DFT results

Compound, Space group, Case, Method, Remark, Result, experiment
AsCs2CuF6, "P4/mmm, No. 123", -, PBEsol, doubtful, elastic constant C44 18.04 GPa; Poisson's ratio (Hill average) 0.302; longitudinal speed of sound in a polycrystal 3.536 km/s; transverse speed of sound in a polycrystal 1.883 km/s; elastic Debye temperature 241.0 K, -
CsCl-type AgLi, Pm-3m, -, PBE+D3(BJ), -, elastic constant C44 37.95 GPa; Poisson's ratio (Hill average) 0.333, -
indium aluminum antimonide (In2AlSb3), "I-4m2, No. 119", -, PET-OMat-S (machine-learned potential), -, elastic constant C44 27.60 GPa; Poisson's ratio (Hill average) 0.282; Vickers hardness (empirical estimate) 3.063 GPa; longitudinal speed of sound in a polycrystal 3.648 km/s; transverse speed of sound in a polycrystal 2.010 km/s; elastic Debye temperature 205.3 K, -
InF3, R-3c, -, PBEsol, -, elastic constant C44 35.45 GPa; Poisson's ratio (Hill average) 0.084; longitudinal speed of sound in a polycrystal 3.056 km/s; transverse speed of sound in a polycrystal 2.059 km/s; elastic Debye temperature 271.8 K, -
silver scandium oxide (AgScO2), "P3m1, No. 156", -, MACE-MPA-0 (machine-learned potential), doubtful: the cell is unstable against strain in DFT, elastic constant C44 7.68 GPa, -
rock-salt AsIn, -, -, LDA, -, elastic constant C44 19.82 GPa; Poisson's ratio (Hill average) 0.309; longitudinal speed of sound in a polycrystal 4.124 km/s; transverse speed of sound in a polycrystal 2.169 km/s; elastic Debye temperature 257.1 K, "AsIn (F-43m): Poisson's ratio = 0.3, longitudinal speed of sound = 4.2 km/s, transverse speed of sound = 2.35 km/s; AsIn (cubic, F-43m): Debye temperature = 251 K"
AsBiCaZn2, "P3m1, No. 156", -, PET-OMAD-S (machine-learned potential), -, elastic constant C44 7.00 GPa, -
δ-NW, "P-6m2, No. 187", -, PET-OMAD-S (machine-learned potential), -, elastic constant C44 78.27 GPa, -
LaZn, Pm-3m, -, PBEsol, -, elastic constant C44 39.22 GPa; Poisson's ratio (Hill average) 0.284; longitudinal speed of sound in a polycrystal 3.632 km/s; transverse speed of sound in a polycrystal 1.994 km/s; elastic Debye temperature 226.0 K, -
cesium sodium beryllium fluoride (CsNaBeF4), "P6_3, No. 173", -, SevenNet-0 (machine-learned potential), -, elastic constant C44 12.41 GPa; Poisson's ratio (Hill average) 0.315; longitudinal speed of sound in a polycrystal 3.405 km/s; transverse speed of sound in a polycrystal 1.768 km/s; elastic Debye temperature 222.2 K, -
tantalum phosphide (TaP), "I4_1md, No. 109", -, PET-MAD-S 1.6 (machine-learned potential), -, elastic constant C44 96.96 GPa; Poisson's ratio (Hill average) 0.258; longitudinal speed of sound in a polycrystal 5.170 km/s; transverse speed of sound in a polycrystal 2.954 km/s; elastic Debye temperature 390.5 K, -
ruthenium cobalt nickel germanide (RuCoNiGe6), "P3m1, No. 156", -, SevenNet-l3i5 (machine-learned potential), -, elastic constant C44 8.52 GPa, -
CuGa2N4Si, "P-6m2, No. 187", -, MACE-MPA-0 (machine-learned potential), -, elastic constant C44 46.60 GPa, -
strontium niobium tin oxide (Sr2NbSnO6), "P4/mmm, No. 123", -, CHGNet 0.3.0 (machine-learned potential), -, elastic constant C44 42.05 GPa; Poisson's ratio (Hill average) 0.331; longitudinal speed of sound in a polycrystal 6.288 km/s; transverse speed of sound in a polycrystal 3.164 km/s; elastic Debye temperature 440.4 K, -
niobium selenide (Nb4Se3), "R-3m, No. 166", -, GFN1-xTB (tight binding), -, elastic constant C44 19.16 GPa; Poisson's ratio (Hill average) 0.313; longitudinal speed of sound in a polycrystal 3.116 km/s; transverse speed of sound in a polycrystal 1.625 km/s; elastic Debye temperature 204.1 K, -
RuIrCuNi intermetallic, "P4mm, No. 99", -, SevenNet-l3i5 (machine-learned potential), -, elastic constant C44 120.3 GPa; Poisson's ratio (Hill average) 0.348; longitudinal speed of sound in a polycrystal 5.134 km/s; transverse speed of sound in a polycrystal 2.478 km/s; elastic Debye temperature 353.0 K, -
BrClLiNa, "R3m, No. 160", -, PET-MAD-S 1.6 (machine-learned potential), -, elastic constant C44 17.58 GPa; Poisson's ratio (Hill average) 0.265; longitudinal speed of sound in a polycrystal 4.122 km/s; transverse speed of sound in a polycrystal 2.332 km/s; elastic Debye temperature 278.5 K, -
niobium chromium nitride (NbCrN2), "P-6m2, No. 187", -, PET-OMat-S (machine-learned potential), -, elastic constant C44 145.0 GPa; Poisson's ratio (Hill average) 0.241; longitudinal speed of sound in a polycrystal 8.100 km/s; transverse speed of sound in a polycrystal 4.733 km/s; elastic Debye temperature 731.9 K, -
Ge2HfSi, "P-4m2, No. 115", -, r2SCAN, -, elastic constant C44 -15.59 GPa, -
indium gallium selenide (In5Ga3Se8), "P3m1, No. 156", -, PET-OMAD-S+D3(BJ) (machine-learned potential), -, elastic constant C44 13.37 GPa; Poisson's ratio (Hill average) 0.281, -
lead hafnium oxide (PbHfO3), "Pm-3m, No. 221", on the lattice of PbTiO3, PBEsol, -, elastic constant C44 81.34 GPa; Poisson's ratio (Hill average) 0.326; longitudinal speed of sound in a polycrystal 6.410 km/s; transverse speed of sound in a polycrystal 3.261 km/s; elastic Debye temperature 474.4 K, -
manganese zinc oxide (MnZnO2), "P3m1, No. 156", -, SevenNet-l3i5 (machine-learned potential), -, elastic constant C44 22.15 GPa, -
Hg6S3Se2Te, P3m1, -, PET-MAD-S 1.6 (machine-learned potential), -, elastic constant C44 11.29 GPa, -
GeNi4Si3, "R3, No. 146", -, PET-OMat-S (machine-learned potential), -, elastic constant C44 24.85 GPa, -